Calculated properties

Task: estimate the DFT (r2SCAN) result for Sc5Pt4Sn in P4/mmm (+0.8% uniaxial strain along [100]).
Answer: density of states N(E) averaged over approximately EF ± 0.2 eV 0.560 states/eV per atom

Task: estimate the WC result for MgAg6Al in P4/mmm, #123.
Answer: density of states N(E) averaged over approximately EF ± 0.2 eV 0.294 states/eV per atom